Crystal  Space group  Functional  Result
monoclinic IrRh2Ba8  C2/m  r2SCAN+rVV10  atomic volume 44 Å³/atom
orthorhombic SrB2Se6  Cmc21  hybrid DFT (HSE06)  theoretical band gap 2.7 eV
CsRbBeF4  P21/m  r2SCAN with spin–orbit coupling  spin-splitting energy ΔE (VB) 0.00 meV; linear spin-splitting coefficient for holes 0.00 eV Å; spin splitting of the conduction band 0.00 meV; linear spin-splitting coefficient of the conduction band 0.00 eV Å
tetragonal Rh4CaGe2  P42/mnm  DFT (r2SCAN)  average QTAIM charge of Ca 1.41 e; average QTAIM charge of Rh -0.40 e; average QTAIM charge of Ge 0.10 e